Computed values

## gas-phase reaction RuCpI(CO)2 → RuCpI(CO) + CO
ωB97M-V//PBE0-D3(BJ) results
remark: this method missed its lab check
bond dissociation enthalpy, ΔH_298: 159.8 kJ mol⁻¹
ΔG_rxn at 298 K and 1 bar: 112 kJ mol⁻¹
ΔG_rxn at 500 K and 1 bar: 79 kJ mol⁻¹
ΔG_rxn at 700 K and 1 bar: 47 kJ mol⁻¹

## Co(0001) with a terrace Cl coverage of 1.2 nm⁻², etch step *CoCl2 + *Cl → CoCl3(g) (the Co is an adatom, and takes Cl from the terrace), surface area of 0.84 nm² per cell
r²SCAN+rVV10 results
remark: not checked against measurements; a higher saddle may lie on the way; the saddle may be that of another motion
activation energy: 0.31 eV
transition-state energy relative to the adsorbed products: 0.25 eV